Task: estimate the PBEsol on r2SCAN geometries result for the recoil ejection of Cl from the surface of a-HfO<sub>2</sub>, initially bare, after adding HCl at 0.8 nm⁻² (kick along the outward normal to the Cl atom, which has 1 Cl-Hf bond to the surface and is outermost, 1.19 nm² cell at 0 K) (remark: not checked against measurements; a learned potential made the glass).
Answer: frozen-atom removal energy (to take neutral Cl far away with every atom frozen) 5.64 eV